Calculated properties

GGA-PBE gives trigonal SiGe (P3m1, no. 156) a mass per unit volume of 3.816 g/cm^3, a nearest-neighbor distance averaged over all atoms of 2.402 Å, a unit-cell edge length a of 3.952 Å, a c-axis length of 12.96 Å and an average nearest-neighbor distance at the 4-coordinate Si site of 2.407 Å.